Computed values

Q: What does r²SCAN+D4 give for Ge3AsTe6 [P21/m]?
A: The magnetization M is 0.00 Bohr magnetons per atom.

Q: What does r²SCAN+rVV10 give for SnS [Cmc2₁]?
A: The magnetization M is 0.00 Bohr magnetons per atom.

Task: estimate the r²SCAN+U result for VTiSr₃O₇ [I4mm] (remark: the magnetic order is undecided).
Answer: magnetization M 0.00 Bohr magnetons per atom

Q: What does HSE06+D3 give for kesterite ZnAg₂SiS₄?
A: The magnetization M is 0.00 Bohr magnetons per atom.